At the r2SCAN level, Zn₄Mg₅Sr₂ in C2/m, No. 12 shows a mean Bader basin volume (Sr) of 22.9 Å³, a mean Bader basin volume (Mg) of 14.1 Å³ and a mean Bader basin volume (Zn) of 39.7 Å³.

At the r2SCAN level, GaInCa₆ in I4/mmm, No. 139 shows a mean Bader basin volume (Ca) of 28.9 Å³, a mean Bader basin volume (In) of 54.4 Å³ and a mean Bader basin volume (Ga) of 49.1 Å³.